Formula & Space group & Method & Theoretical band gap [eV] \\
\hline
Ga2SnSe3 & P63mc & DFT-HSE06 & 1.41 \\
TiPdPb & Fmm2 & G0W0 with spin-orbit coupling & 0.25 \\